First-principles data

compound	space group	case	method	remark	E_surf [J/m^2]
CoB	Cmcm	(010) surface, 14.3 Å film	PBE	doubtful: it includes the strain energy of another functional's geometry	2.50